With r2SCAN+rVV10, we obtain for CoCp2 adsorbed on α-cristobalite SiO2(101) with 4.9 single silanols per nm² (0.61 intact molecules per nm²) (remark: this method missed its lab check) an Ead (negative values indicate attraction to the surface) of -0.72 eV.
Calculations on GaMe3 adsorbed on bare Si(100), with buckled dimers (p(2×2)) (0.85 intact molecules per nm²) with ωB97M-V//r2SCAN+rVV10 (remark: the same calculation in r2SCAN+rVV10 missed its lab check; at best metastable, as a reacted form is lower in r2SCAN+rVV10) yield an Ead (negative values indicate attraction to the surface) of -0.52 eV.
With HSE06-D3//r2SCAN+rVV10, we obtain for MoCl5 adsorbed on fluorinated α-Al2O3(0001), with 15.3 bridging F per nm² (coverage 0.73 per nm², intact) (remark: not checked against measurements) an Ead (negative values indicate attraction to the surface) of -0.63 eV.